Computed values

the reaction CH3OH* → CH3O* + H* on Ru(0001) precovered with 1.9 (MeCp) per nm², 1.59 nm² cell by r2SCAN+rVV10//rev-vdW-DF2 (remark: not checked against measurements) → ΔE_rxn (species adsorbed separately) -0.90 eV
otherwise unpassivated GaN(10-10) surface, reaction SiH4(g) + NH2* → NH(SiH3)* + H2(g) (exchange with a surface group; the molecule's Si atom gives one of its own H atoms to the leaving group, and takes the surface's) at a surface Ga atom, H adsorbed on a neighbouring N atom, 1.32 nm² slab cell by HSE06-D3(BJ)//r2SCAN+rVV10 (remark: not checked against measurements; other bonds change too; the reference surface relaxed to a lower form; the surface rearranged as it relaxed) → reaction energy with both reactants and products at infinite separation -1.55 eV, reaction energy from separated reactants to adsorbed products, before desorption -1.66 eV, desorption energy of the gas-phase product 0.12 eV
Ge(111) surface with each topmost Ge atom bonded to one H atom, etch step (*Ge)Ge(OH)3 + HF(g) → *GeH + GeF(OH)3(g) (HF breaking the last Ge-Ge back bond; once the site has reacted with 2 H2O), cell area 1.25 nm² by HSE06-D3(BJ)//r2SCAN+rVV10 with a ωB97M-V cluster correction (remark: not checked against measurements; may include the relief of strain in an etched pit) → E_rxn (non-interacting products minus non-interacting reactants) -0.33 eV, reaction energy from separated reactants to adsorbed products -0.80 eV, desorption energy E_des of the volatile product 0.47 eV
reaction ZrCp2Cl2* + AlCl2* → ZrCp2Cl* + AlCl3* on Al-terminated D023-ZrAl3(110) by rev-vdW-DF2 (remark: this method puts whole depositions too far uphill) → ΔE_rxn (species adsorbed separately) -0.52 eV
the reaction NH* + O* → OH* + N* on Al-terminated NiAl(100) by rev-vdW-DF2 (remark: not checked against measurements) → ΔE_rxn (species adsorbed separately) 0.17 eV
surface reaction SiOC(CF3)(CHC(CF3)(O))(ads) → hfac(ads) + Si(ads) on Ir(100), hfac: hexafluoroacetylacetonate by optB88-vdW//rev-vdW-DF2 (remark: not checked against measurements) → ΔE_rxn (species adsorbed separately) -0.52 eV
SiHF2(ads) → SiHF(ads) + F(ads) on the Pt(111) surface by RPBE//rev-vdW-DF2 (remark: not checked against measurements) → ΔE_rxn (species adsorbed separately) 1.57 eV
isomerization of the cyclic adsorbate cyclo[C(CHC)CH(O)CHCCH]* to ring-opened CHCCHCH(O)CCHC* on Rh(100) by RPBE//rev-vdW-DF2 (remark: not checked against measurements) → ΔE_rxn (species adsorbed separately) -0.61 eV